amorphous SiO2 with 4.1 OH per nm², bis(ethylcyclopentadienyl)ruthenium adsorbed on a full inhibitor layer of trimethoxy(phenyl)silane (bound by SiPh(OMe)3 + H* → SiC8H11O2* + CH4O; 2.1 per nm²), 1.45 nm² cell by transition-state theory on rev-vdW-DF2//r²SCAN+rVV10 (remark: not checked against measurements; one patch of a glass that a learned potential made; the slab has a lower form; with estimated vibrations) → log10 k_des (k_des in s⁻¹) for desorption of the intact molecule at 150 °C 12.2
clean (110) surface of tungsten, (cyclopentadienyl)tris(dimethylamido)hafnium adsorbed on a full inhibitor layer of diethyl sulfide (bound by Et2S → C2H5S* + C2H5*; 2.7 per nm²), less one molecule per cell,, cell footprint 1.48 nm² by transition-state theory on rev-vdW-DF2//r²SCAN+rVV10 (remark: not checked against measurements; the inhibitors move aside, over an unknown barrier; with estimated vibrations) → log10 k_des (k_des in s⁻¹) for desorption of the intact molecule at 150 °C 12.0